First-principles data

LAK ΔSCF on r2SCAN geometries run on InGaZnO4 (amorphous), Zn atom (neighbours O at 1.86, 2.07 and 2.10 Å; H at 1.59 Å; nearest metal Ga at 2.72 Å; 1.59 Å from the defect) at interstitial H (charge -1; as H on metal; nearest metals Zn at 1.6 Å, Zn at 1.7 Å, Ga at 2.5 Å, Ga at 2.8 Å and In at 3.5 Å) (remark: not checked against measurements; a learned potential made the glass; usually not the lowest form at this charge; includes a lasting rearrangement of the glass; without the cell's charged background, about 0.2 eV higher per unit of positive charge) finished: Zn 2p BE shift vs. mean Zn BE of the defect-free film = 0.50 eV